First-principles data

Compound & Symmetry & Method & Result \\
\hline
Cu2B2S3Se & Pc & HSE06 & E$_{form}$ -0.4 eV atom⁻¹ \\
C$_{18}$H$_{16}$S$_2$ & P2$_1$/c, no. 14 & PBEsol+D3 & electron band mass 2.69 m0 \\